Al substituting for Si at the (112)[1-10] symmetric tilt grain boundary in C11b MoSi2 (substituting for Si on the boundary plane, one solute atom per 0.82 nm²) was studied in r²SCAN (remark: not checked against measurements; the solute relaxes over 1 Å off that site), where its bulk-to-segregation-site energy difference for the solute, substitutional in bulk MoSi2 as reference (negative = exothermic segregation) equals 0.16 eV.